DFT results

amorphous SiO$_{2}$ surface with 4.1 OH groups per nm², band of the scissor of CH2 bonded to C and N (mixed with the antisymmetric deformation of CH3 bonded to C; antisymmetric deformation of CH3 bonded to N; one mode per cell) at the reacting site before the step (O)2Hf(NEtMe)2* + H2O → (O)2Hf(NEtMe)(OH)* + HNEtMe (earlier: Hf(NEtMe)4 binds at O-H and loses NEtMe as HNEtMe, then the grafted group loses NEtMe as HNEtMe to another O-H), slab model with a cell area of 1.5 nm²
functional: r2SCAN+rVV10
remark: one small patch, and a learned potential made the glass
portion of the band attributable to the stated motion: 49 %

β-Si3N4(0001) with 6.0 NH2 and 6.0 NH per nm², band of the wag of NH2 bonded to Si (3 modes per cell), 1.5 nm² cell
functional: r2SCAN+rVV10
remark: less sure, as it couples to atoms that were held
portion of the band attributable to the stated motion: 58 %